According to r²SCAN, an O atom (bonded to 1 In and 2 Ga; 3.57 Å from the defect) at interstitial H (charge +1; as a hydroxyl; nearest metals Zn at 2.4 Å, In at 2.5 Å, In at 2.8 Å, Ga at 2.9 Å and Zn at 2.9 Å) in amorphous In-Ga-Zn oxide (In:Ga:Zn = 1:3:2) (remark: such values missed their lab check; a learned potential made the glass; the sign means little, as η is near 1) has a quadrupole coupling C_Q of ¹⁷O of -3.96 MHz and a field-gradient asymmetry η of 0.91.
According to r²SCAN, an O atom (bonded to 3 Ga; 2.75 Å from the defect) at interstitial H (charge -1; as a hydroxyl; nearest metals Zn at 2.1 Å, Ga at 2.4 Å, In at 2.5 Å, Zn at 2.6 Å and Zn at 2.7 Å) in InGaZnO₄ in the amorphous state (remark: not checked against measurements; a learned potential made the glass; metals trap two of the electrons, and in HSE06 such forms are almost never as stable as charge +1; includes a lasting rearrangement of the glass; without the cell's charged background, about 0.2 eV higher per unit of positive charge; with the core hole its sign may differ) has an initial-state O 1s binding-energy shift (relative to its element's mean in the defect-free film) of 0.32 eV and an initial-state O 1s binding-energy shift (relative to the same atom without the defect) of -0.13 eV.